DFT results

With r²SCAN, we obtain for a neutral N vacancy defect (v_N) (site 2 of 8) in Al6GaScN8 (space group Pm) (32-atom simulation cell) an average outward relaxation of the first-neighbor shell around the defect of -0.085 Å and a maximum displacement of a host atom from its unrelaxed position of 0.190 Å. With r²SCAN, we obtain for a neutral Zr vacancy in CrZrCN (space group R3m) (28-atom cell) (remark: not the ground state) an average outward relaxation of the first-neighbor shell around the defect of 0.115 Å and a maximum displacement of a host atom from its unrelaxed position of 0.195 Å. Calculations on a neutral Ag-on-Zn antisite (Ag_Zn) (next to 4 Ag, 4 Rh and 6 Zn) in Zn3AgRh2 (space group P4/mmm) (24-atom simulation cell) with r²SCAN yield an average outward relaxation of the first-neighbor shell around the defect of 0.033 Å and a maximum displacement of a host atom from its unrelaxed position of 0.094 Å. With HSE06, we obtain for a neutral Se-on-S antisite (Se_S) (site 5 of 5) in Zn5MgS5Se (space group P3m1) (48-atom simulation cell) an average outward relaxation of the first-neighbor shell around the defect of 0.077 Å and a maximum displacement of a host atom from its unrelaxed position of 0.088 Å. Calculations on a neutral Ba vacancy defect (v_Ba) (next to 6 Au, 1 Ba and 6 Ge) in Au5Ba4Ge3 (space group Cm) (36-atom simulation cell) with r²SCAN yield an average outward relaxation of the first-neighbor shell around the defect of -0.027 Å and a maximum displacement of a host atom from its unrelaxed position of 0.317 Å. Calculations on a neutral Lu vacancy in LuB2C (space group Pbam) (32-atom cell) with r²SCAN yield an average outward relaxation of the first-neighbor shell around the defect of 0.029 Å and a maximum displacement of a host atom from its unrelaxed position of 0.127 Å. With r2SCAN+D3(BJ), we obtain for a neutral S-on-Mo antisite in WTiMo2S8 (space group Imm2) (24-atom cell) an average outward relaxation of the first-neighbor shell around the defect of 0.046 Å and a maximum displacement of a host atom from its unrelaxed position of 0.101 Å. Calculations on a neutral Se-on-Ag antisite in YAgSeTe (space group Cmm2) (32-atom cell) with r²SCAN yield an average outward relaxation of the first-neighbor shell around the defect of 0.245 Å and a maximum displacement of a host atom from its unrelaxed position of 0.980 Å. With r²SCAN, we obtain for a neutral Ru vacancy defect (v_Ru) (next to 1 C and 2 N) in Ru2Mo2CN (space group Pm) (36-atom simulation cell) an average outward relaxation of the first-neighbor shell around the defect of 0.057 Å and a maximum displacement of a host atom from its unrelaxed position of 0.101 Å. Calculations on a neutral La vacancy defect (v_La) (next to 1 Ir and 2 Pt) in Pt2IrRuLa8 (space group P2/m) (24-atom simulation cell) with r²SCAN yield an average outward relaxation of the first-neighbor shell around the defect of 0.025 Å and a maximum displacement of a host atom from its unrelaxed position of 0.213 Å. With r²SCAN, we obtain for a neutral Au vacancy (next to 6 Au, 2 La and 4 Zn) in LaAu7Zn5 (space group C2) (26-atom cell) an average outward relaxation of the first-neighbor shell around the defect of -0.093 Å and a maximum displacement of a host atom from its unrelaxed position of 0.245 Å. Calculations on a neutral N vacancy defect (v_N) (site 1 of 2) in Zr2Y3N4 (space group P-3m1) (36-atom simulation cell) with r²SCAN yield an average outward relaxation of the first-neighbor shell around the defect of 0.071 Å and a maximum displacement of a host atom from its unrelaxed position of 0.088 Å. With r²SCAN, we obtain for a neutral Ga vacancy defect (v_Ga) (site 4 of 6) in Al2Ga6N3As5 (space group P1) (32-atom simulation cell) an average outward relaxation of the first-neighbor shell around the defect of -0.312 Å and a maximum displacement of a host atom from its unrelaxed position of 1.296 Å. With r²SCAN, we obtain for a neutral S vacancy defect (v_S) (site 6 of 6) in Hg3Cd4S6Se (space group R3m) (42-atom simulation cell) an average outward relaxation of the first-neighbor shell around the defect of -0.259 Å and a maximum displacement of a host atom from its unrelaxed position of 1.362 Å. With r²SCAN, we obtain for a neutral Hf vacancy defect (v_Hf) (10-fold site) in Hf3P (space group Cmcm) (24-atom simulation cell) an average outward relaxation of the first-neighbor shell around the defect of -0.017 Å and a maximum displacement of a host atom from its unrelaxed position of 0.104 Å. Calculations on a neutral Mn-on-Mg antisite in Li2MgMnF6 (space group R3) (40-atom cell) with r²SCAN yield an average outward relaxation of the first-neighbor shell around the defect of 0.098 Å and a maximum displacement of a host atom from its unrelaxed position of 0.138 Å. With r²SCAN, we obtain for a neutral Ta vacancy defect (Va_Ta) (next to 1 Au, 3 Ta and 12 V) in AuV8Ta3 (space group P3m1) (36-atom simulation cell) an average outward relaxation of the first-neighbor shell around the defect of 0.012 Å and a maximum displacement of a host atom from its unrelaxed position of 0.075 Å. With GGA-PBEsol, we obtain for a neutral O vacancy defect (v_O) (10-fold site) in PuSrO4 (space group R-3m) (24-atom simulation cell) an average outward relaxation of the first-neighbor shell around the defect of -0.126 Å and a maximum displacement of a host atom from its unrelaxed position of 0.519 Å. Calculations on a neutral Ti-on-Zr antisite (Ti_Zr) in TiZrN2 (space group P-3m1) (32-atom simulation cell) with r²SCAN yield an average outward relaxation of the first-neighbor shell around the defect of -0.050 Å and a maximum displacement of a host atom from its unrelaxed position of 0.056 Å. With HSE06, we obtain for a neutral Hg-on-S antisite (next to 1 Hg and 3 Mg) in Mg2Hg2ZnS5 (space group Cm) (30-atom cell) an average outward relaxation of the first-neighbor shell around the defect of -0.007 Å and a maximum displacement of a host atom from its unrelaxed position of 0.970 Å. With r²SCAN, we obtain for a neutral Cd-on-Ge antisite in Cd2GeSe4 (space group I-4) (35-atom cell) an average outward relaxation of the first-neighbor shell around the defect of 0.242 Å and a maximum displacement of a host atom from its unrelaxed position of 0.243 Å. Calculations on a neutral Se vacancy defect (v_Se) (site 4 of 8) in Ti2TaHfSe8 (space group Cm) (36-atom simulation cell) with r2SCAN+D3(BJ) yield an average outward relaxation of the first-neighbor shell around the defect of 0.384 Å and a maximum displacement of a host atom from its unrelaxed position of 0.445 Å. Calculations on a neutral Au-on-Ru antisite (Au_Ru) in Au2RuZr (space group P4/mmm) (32-atom simulation cell) with r²SCAN yield an average outward relaxation of the first-neighbor shell around the defect of 0.053 Å and a maximum displacement of a host atom from its unrelaxed position of 0.124 Å. With r²SCAN, we obtain for a neutral Cu vacancy defect (v_Cu) (13-fold site) in Cu3Ta (space group P4/mmm) (32-atom simulation cell) an average outward relaxation of the first-neighbor shell around the defect of -0.035 Å and a maximum displacement of a host atom from its unrelaxed position of 0.158 Å. Calculations on a neutral Sn-on-Cu antisite (site 1 of 2) in AgCu4AuSn2 (space group Amm2) (32-atom cell) with r²SCAN yield an average outward relaxation of the first-neighbor shell around the defect of 0.092 Å and a maximum displacement of a host atom from its unrelaxed position of 0.285 Å. With HSE06, we obtain for a neutral Te vacancy defect (v_Te) in Ge2TeS2 (space group Cc) (30-atom simulation cell) an average outward relaxation of the first-neighbor shell around the defect of -0.407 Å and a maximum displacement of a host atom from its unrelaxed position of 1.526 Å. Calculations on a neutral Pd vacancy in V2Pd2C (space group R-3m) (35-atom cell) with r²SCAN yield an average outward relaxation of the first-neighbor shell around the defect of -0.009 Å and a maximum displacement of a host atom from its unrelaxed position of 0.049 Å. With HSE06, we obtain for a neutral La vacancy in La2WO6 (space group P21/c) (36-atom cell) an average outward relaxation of the first-neighbor shell around the defect of 0.227 Å and a maximum displacement of a host atom from its unrelaxed position of 0.560 Å. With HSE06, we obtain for a neutral S vacancy defect (v_S) in NiLiSO4F (space group P-1) (32-atom simulation cell) an average outward relaxation of the first-neighbor shell around the defect of -0.220 Å and a maximum displacement of a host atom from its unrelaxed position of 1.618 Å. With r²SCAN, we obtain for a neutral Sn vacancy defect (v_Sn) (site 2 of 7) in Sn7Ge9 (space group P3m1) (48-atom simulation cell) an average outward relaxation of the first-neighbor shell around the defect of -0.380 Å and a maximum displacement of a host atom from its unrelaxed position of 0.462 Å. With r²SCAN, we obtain for a neutral Y vacancy defect (v_Y) (next to 4 Ca and 8 Y) in Y2MgCa (space group P4mm) (32-atom simulation cell) an average outward relaxation of the first-neighbor shell around the defect of 0.018 Å and a maximum displacement of a host atom from its unrelaxed position of 0.094 Å. Calculations on a neutral Ti vacancy defect (v_Ti) (site 1 of 3) in NbTi3Zr2N6 (space group Pmm2) (48-atom simulation cell) with r²SCAN yield an average outward relaxation of the first-neighbor shell around the defect of 0.127 Å and a maximum displacement of a host atom from its unrelaxed position of 0.138 Å.